formula  space group  theory  remark  E_form [eV per atom]  measured
Ti2CuAl3  P3m1  PBEsol  -  -0.11  -
FePt2Pd  No. 123  r²SCAN  not the ground state  -0.26  -
Ca3Zn2P4  No. 12  PBEsol  -  -0.89  -
Cu3Sn  No. 139  MACE-MPA-0 (machine-learned potential)  -  0.02  Cu3Sn (phase not stated): formation enthalpy -8 kcal/mol
AgBTe2  No. 122  r²SCAN  -  0.14  -
Mg2AgGaSe4  No. 121  LDA  doubtful: it includes the strain energy of another functional's geometry  -0.79  -
ZrSb2  P4/nmm  PET-OMAD-S (machine-learned potential)  -  -0.57  -
SrAg2S2  No. 164  PET-OMAD-S (machine-learned potential)  -  -0.92  -
ZnGa2  No. 225  PET-OMat-S (machine-learned potential)  -  0.02  -
CuInSn  P63mc  r²SCAN  -  0.07  -
RbIrTe2  No. 194  vdW-DF3-opt2  -  -0.46  -
TiHf2Nb3C3  No. 146  MACE-MPA-0 (machine-learned potential)  -  -0.61  -
IrAl2  Immm  RPA@r2SCAN  doubtful: it includes the strain energy of another functional's geometry  -0.78  -
Zr3TiSe2Te6  No. 10  mBEEF  doubtful: it includes the strain energy of another functional's geometry  -1.02  -
SrPbF6 (strontium hexafluoroplumbate(IV))  No. 149  PBEsol  -  -2.69  -
Ga2Al3As5  No. 44  LDA  -  -0.40  -